Computed values

compound & case & functional & remark & result \\
\hline
Rh(001) on rutile-structured GeO$_2$(100) & - & r2SCAN+rVV10 & this method failed a lab check: a work of adhesion's change between two substrates & work of separation 1.33 J/m²; work of adhesion (at most twice the metal's surface energy) 1.33 J/m²; contact angle 125 degrees \\
a-Sr$_2$Tb$_2$O$_5$ deposited on GaN & - & dielectric-dependent PBE0 & a learned potential made the glass; 4f levels left out & theoretical insulator gap 4.953 eV \\
GaP(110)/Si$_2$N$_2$O(110) & - & r2SCAN+rVV10 with HSE06 band edges & - & valence offset (film less substrate) 1.95 eV; conduction offset (film less substrate) -2.49 eV \\
largely disordered CrHf on an a-HfSiO$_4$ substrate, with 7 O/nm² at the interface & - & r2SCAN meta-GGA & a learned potential made the glass; this method failed its lab check & effective work function 3.941 eV \\
Pd in place of W at the interface of WSi2(110) on Si(111) & 1.95×10¹⁴ per cm² & r2SCAN meta-GGA & another sort of site lies lower; the contact is strongly strained; an idealized interface; this method failed its lab check & energy relative to the main interface site (as an interstitial, in the interior of Si) 0.72 eV; energy relative to the main interface site (in place of Si, in the first atomic layer of WSi2) -1.40 eV; energy relative to the main interface site (in place of W, in the second atomic layer of WSi2) 0.00 eV; energy relative to the main interface site (in place of W, in the interior of WSi2) 1.30 eV \\
P42/nmc ZrO2(001) on Cmcm Sr3Sn2O7(100) & - & r2SCAN+rVV10 & - & work of separation 1.09 J/m²; shortest distance across 2.05 Å; interface dipole 2.62 eV \\
YScO$_3$(100) deposited on RuO$_2$(100) & - & r2SCAN+rVV10 & this method missed its lab check & electronic permittivity of the film along the normal 4.43 \\
VN(100) deposited on tetragonal BaTiO$_3$(100) & - & r2SCAN+rVV10 & this method failed a lab check: work of separation & work of separation 2.69 J/m² \\
interface of In$_{0.75}$Al$_{0.25}$As$_{0.625}$Sb$_{0.375}$ with Al$_{0.875}$In$_{0.125}$Sb, coherently strained to (001)-oriented InAs & - & HSE06 + spin-orbit coupling & - & electron barrier from the first layer into the second 0.873 eV; hole barrier from the first layer into the second -0.073 eV; theoretical first layer's gap 0.515 eV; theoretical second layer's gap 1.315 eV \\
P63/mmc RhTe(10-10) on P-6m2 WN(10-10) & - & r2SCAN+rVV10 & - & work of separation 0.45 J/m²; shortest distance across 3.14 Å; contact potential -0.32 eV \\
Tl(0001) on LaAlO3(10−10) (rhombohedral perovskite structure) & - & r2SCAN+rVV10 & this method failed a lab check: a work of adhesion's change between two substrates & work of separation 0.50 J/m²; work of adhesion (at most twice the metal's surface energy) 0.50 J/m²; contact angle 86 degrees \\
ScIr$_2$ on top of SiGe(110) & - & r2SCAN meta-GGA & - & interface energy -0.16 J/m² \\
interface of β-Ga1.25Al0.75O3 with β-Ga0.75Al1.25O3, coherently strained to (001)-oriented β-Ga1.25Al0.75O3 & - & a dielectric-dependent hybrid + spin-orbit coupling & - & electron barrier from the first layer into the second 0.481 eV; theoretical first layer's gap 5.937 eV; theoretical second layer's gap 6.570 eV \\
Bi(0001) on PdCoO$_2$(01−12) & - & r2SCAN+rVV10 & - & spacing 2.04 Å \\
ZrSe$_2$(0001)/PbPo(100) & - & r2SCAN+rVV10 with HSE06 band edges & - & conduction offset (film less substrate) -0.34 eV \\
YS on top of SiGe(001) & - & r2SCAN with HSE06 band edges & this method failed its lab check & electron barrier 1.00 eV; hole barrier 0.04 eV \\
P6/mmm YSi2(10-11) on P63/mcm Nb5N6(10-10) & - & r2SCAN+rVV10 & - & work of separation 2.68 J/m²; shortest distance across 1.81 Å; contact potential 0.51 eV \\
P4/mmm CoPt(101) on P63/mmc MoS2(0001) & - & r2SCAN+rVV10 with HSE06 band edges & this method failed a lab check: a barrier's change between two metals on one substrate & electron barrier 0.56 eV; hole barrier 0.89 eV \\
C2/m AlNbO4(001) on Fm-3m SrF2(111) & - & r2SCAN+rVV10 & - & work of separation 0.59 J/m²; shortest distance across 1.88 Å; interface dipole 0.88 eV \\
Ag(111) deposited on SnSe$_2$(0001) & - & r2SCAN+rVV10 & - & shortest distance across 2.56 Å; interface dipole -0.81 eV \\
a-Dy$_2$Si$_2$O$_7$ deposited on GaN & - & dielectric-dependent PBE0 & a learned potential made the glass; 4f levels left out & theoretical insulator gap 7.259 eV \\
Fd-3m Si(110) on P-4m2 InGaP2(112) [zincblende (110)], fit 2 & - & r2SCAN+rVV10 & - & work of separation 2.48 J/m²; shortest distance across 2.28 Å; interface dipole 0.26 eV \\
CuAu(101) on Mo$_2$N(101) & - & r2SCAN+rVV10 & - & work of separation 2.23 J/m²; work of adhesion (at most twice the metal's surface energy) 2.23 J/m²; contact angle 54 degrees; spacing 2.05 Å \\
MgBe$_2$N$_2$(0001) deposited on MnPS$_3$(001) & - & r2SCAN+rVV10 & - & work of separation 0.34 J/m²; shortest distance across 2.95 Å; interface dipole 0.12 eV \\